Computed values

compound	system	theory	remark	result
α-cristobalite SiO$_{2}$ cut along the (101) plane and hydroxylated to 4.9 Q³ Si–OH groups per nm²	etch step (*CH2)Si(CH3)3 + HF(g) + NH3(g) → *CH3 + NH3(g) + SiF(CH3)3(g) (HF breaking the last Si-C back bond, with NH3 as the proton's relay), supercell cross-section 1.63 nm²	HSE06-D3(BJ)//r2SCAN+rVV10	the saddle covers only part of the step	calculated electronic gap of the thin slab model at the TS geometry, counting surface states 5.61 eV
Si(001)-(2×1):Cl	reaction P(SiH3)3(g) + Cl* → P(SiH3)2* + SiH3Cl(g) (exchange with a surface group; the two bonds swap partners) at a surface Si atom, slab area 2.36 nm² per cell	HSE06-D3(BJ)//r2SCAN+rVV10	its k-points omit Γ, so the gap may be too wide	calculated band gap of the thin slab before the reaction step (surface states included) 2.28 eV; energy of the slab's highest occupied state with respect to vacuum prior to reaction -6.70 eV; E$_{LUMO}$ of the slab vs. vacuum (before the step) -4.42 eV; calculated energy gap of the reacted thin slab including surface states once any gaseous product has left 2.27 eV; highest occupied level of the slab relative to the vacuum level after the reaction and removal of any gaseous product -6.52 eV; E$_{LUMO}$ of the reacted slab vs. vacuum (any gas-phase product removed) -4.25 eV